formula; symmetry; case; theory; remark; result; expt.
Rb₃LiI₈; Cm; -; rev-vdW-DF2; doubtful; hole effective mass (harmonic mean over directions) 0.561 m0; -
Hg₃SbAs₂P₃; P31m; -; vdW-DF2; -; enthalpy of formation 0.04 eV atom⁻¹; -
MgCd2Zn2Se5; Imm2; -; PET-OMat-S (machine-learned potential); -; "VRH shear modulus G 19.50 GPa; isotropic Young's modulus in the Voigt–Reuss–Hill (VRH) scheme 51.56 GPa; Hill-averaged Poisson ratio 0.322; longitudinal sound speed in the polycrystalline material 3.927 km/s; polycrystalline shear wave velocity 2.011 km/s; Debye temperature from elastic constants 224.4 K"; -
BaSrCa₂Sb₂; I4mm; -; vdW-DF2; -; cell volume per atom 38.2 Å^3/atom; -
ReRhCoSi; F-43m; on the lattice of MnRhCoSi; MACE-MPA-0 (machine-learned potential); without LO-TO splitting; top zone-centre optical mode 235 cm-1; -
Cu₂InGaTe₄; I-42m; -; GGA-PBEsol; -; cell volume per atom 28.1 Å^3/atom; -
6H-SiC; P63mc; +2% biaxial strain in the (11-20) plane; DD-RSH-CAM; -; theoretical lowest direct band-gap energy E_dir 4.269 eV; unstrained SiC (3C, F-43m): smallest direct gap 6.0 eV (298 K)
MgCd₄SeTe₄; R3m; -; PET-OMAD-S+D3(BJ) (machine-learned potential); -; "elastic constant C44 9.56 GPa; Hill-averaged Poisson ratio 0.381; longitudinal sound speed in the polycrystalline material 3.292 km/s; polycrystalline shear wave velocity 1.444 km/s; Debye temperature from elastic constants 153.6 K"; -